inverse spinel magnesium gallate (Imma), hydrogen interstitial (H_{i}) by r²SCAN (remark: may include the filling of a band) → binding energy (BE) of one additional H atom -2.23 eV
NiGeSb (Pbca), interstitial H by r²SCAN → binding energy (BE) of one additional H atom -0.60 eV, relaxation volume of one H interstitial 3.5 Å^3, net cell magnetic moment change ΔM for one added H atom 0.00 μ_B
orthorhombic Sc3PS2 (Immm), hydrogen interstitial (H_{i}) by r²SCAN → binding energy (BE) of one additional H atom -0.91 eV, relaxation volume of one H interstitial 4.7 Å^3, net cell magnetic moment change ΔM for one added H atom 0.00 μ_B
cubic Zr3Cu3O (Fd-3m), hydrogen interstitial (H_{i}) by r²SCAN (remark: with a doubt in its output) → binding energy (BE) of one additional H atom 0.44 eV